Simulation summary

When a 2D form of hexagonal ZnIn2S4 (P6_3mc) (2 monolayers) is calculated with rev-vdW-DF2 (remark: doubtful), the workfunction is 7.0 eV.
When the (001) surface of Ti3MoIr (Cmcm) (4.4 Å film) is calculated with MS0, the workfunction is 4.3 eV.